Calculated properties

ordered SnSe0.75S0.25 (No. 166) was studied in r²SCAN+rVV10, where its density equals 5.50 g/cm³, its energy above competing phases equals 69 meV/atom and its cohesive energy equals 3.55 eV/atom.
CsInB2N2 (C2) was studied in r²SCAN+rVV10, where its density equals 3.65 g/cm³, its energy above competing phases equals 59 meV/atom, its cohesive energy equals 5.24 eV/atom and its states at Fermi level equals 0.32 per eV per atom.
Ca14Ti13H2O39 (No. 6) was studied in r²SCAN, where its density equals 3.82 g/cm³, its energy above competing phases equals 29 meV/atom and its cohesive energy equals 6.32 eV/atom.
Within r²SCAN, V3O (vanadium oxide) (No. 12) (spin-restricted) is found to have a density of 6.30 g/cm³, a cohesive energy of 5.33 eV/atom and a states at Fermi level of 0.425 per eV per atom.
SrCe2O4 (strontium cerium oxide) (No. 62) was studied in r²SCAN, where its density equals 6.34 g/cm³, its energy above competing phases equals 16 meV/atom and its cohesive energy equals 6.46 eV/atom.
Sc3As (scandium arsenide) (No. 62) was studied in r²SCAN, where its density equals 4.00 g/cm³, its energy above competing phases equals 7 meV/atom, its cohesive energy equals 4.56 eV/atom and its states at Fermi level equals 0.52 per eV per atom.
Within r²SCAN, Y2MnOs3 (P63/mmc) is found to have a density of 12.44 g/cm³, an energy above competing phases of -18 meV/atom, a cohesive energy of 6.30 eV/atom and a states at Fermi level of 0.79 per eV per atom.
Within r²SCAN+rVV10, calcium scandate (No. 62) is found to have a density of 3.96 g/cm³, an energy above competing phases of -24 meV/atom and a cohesive energy of 6.91 eV/atom. In the lab, it shows a density of 3.89 g/cm³.
molybdenum trioxide (No. 33) was studied in r²SCAN+U, where its density equals 4.20 g/cm³ and its energy above competing phases equals 11 meV/atom. Experiment gives MoO3 (orthorhombic, Pnma) a density of 4.71 g/cm³.
Within r²SCAN, Cs13LiMgGe16 (cesium lithium magnesium germanide) (No. 14) is found to have a density of 3.82 g/cm³, an energy above competing phases of 2 meV/atom and a cohesive energy of 2.72 eV/atom.
Rb2V3O8 (rubidium vanadium oxide) (No. 100) was studied in r²SCAN+U, where its density equals 3.38 g/cm³ and its energy above competing phases equals -25 meV/atom.
Ge9As (No. 160) was studied in r²SCAN+rVV10, where its density equals 5.36 g/cm³, its energy above competing phases equals 23 meV/atom, its cohesive energy equals 3.95 eV/atom and its states at Fermi level equals 0.02 per eV per atom.
Within r²SCAN, Co3Si5 (cobalt silicide) (No. 166) is found to have a density of 5.52 g/cm³, an energy above competing phases of 12 meV/atom, a cohesive energy of 5.10 eV/atom and a states at Fermi level of 0.19 per eV per atom.
Ba2TaMoO6 (Fm-3m) was studied in r²SCAN, where its density equals 7.80 g/cm³ and its cohesive energy equals 6.46 eV/atom.
Tb13Mg45Si (R3m) was studied in r²SCAN, where its density equals 3.62 g/cm³, its energy above competing phases equals 32 meV/atom and its states at Fermi level equals 0.62 per eV per atom.
AuNb29N50 (gold niobium nitride) (No. 38) was studied in r²SCAN, where its density equals 5.75 g/cm³, its energy above competing phases equals 98 meV/atom, its cohesive energy equals 6.29 eV/atom and its states at Fermi level equals 0.25 per eV per atom.